pristine W(110), surface W atom (bonded to H and 10 W; level with the adsorbate-free surface's top heavy atom; one of 2 alike) beside the adsorbed product of the step BH3 → BH2* + H*, areal coverage of 0.88 per square nanometer by RPBE ΔSCF on r2SCAN+rVV10 geometries (remark: its lab check passed, but had no case like this; the product may have lower forms) → BE(W 4f7/2) relative to the Fermi edge with single-line experimental calibration 31.19 eV, ΔEB(W 4f7/2) relative to the substrate line -0.20 eV